Simulation summary

crystal, space group, theory, electronic DOS in a window of about ±0.4 eV centered on the Fermi energy [states/eV per atom]
cubic V₃Ni, Pm-3n, DFT-r2SCAN, 1.297